Computed values

DFT-r2SCAN run on Cs2PuO2(OH)2 (P-1, triclinic) finished: me* = 9.00 mₑ
DFT-r2SCAN run on CeZrN2Te (P21/m) finished: me* = 14.00 mₑ
r2SCAN+U run on Ba2CmWO6 (C2/m, monoclinic) finished: me* = 1.00 mₑ
r2SCAN+rVV10 run on C11H16N2O2S (P-1) finished: me* = 4.60 mₑ
r2SCAN+rVV10 run on K3PaSn2S6 (C2/m, monoclinic) finished: me* = 48.00 mₑ
DFT-r2SCAN run on Li2AcBS4 (I-42m, tetragonal) finished: me* = 0.45 mₑ
DFT-r2SCAN run on Cs2Tl2CdF6 (C2/m, monoclinic) finished: me* = 0.85 mₑ
r2SCAN+rVV10 run on C6H14O5 (P21, monoclinic) finished: me* = 3.20 mₑ
r2SCAN+rVV10 run on C5H8O7P2S2 (C2/c, monoclinic) finished: me* = 11.00 mₑ
r2SCAN+rVV10 run on C14H9BrOS (P21) finished: me* = 3.70 mₑ
r2SCAN+rVV10 run on Rb3Ag3MgBr8 (R-3m, rhombohedral) finished: me* = 0.33 mₑ
DFT-r2SCAN run on Sr2InSbO6 (Fm-3m) finished: me* = 0.24 mₑ
r2SCAN+U run on V4O7F5 (P1) finished: me* = 1.80 mₑ
DFT-r2SCAN run on Na2MgSn2S6 (C2/m, monoclinic) finished: me* = 0.78 mₑ
r2SCAN+rVV10 run on C17H16Br2N2 (P21, monoclinic) finished: me* = 2.90 mₑ
r2SCAN+U run on SrMnIrO6 (P312) finished: me* = 7.00 mₑ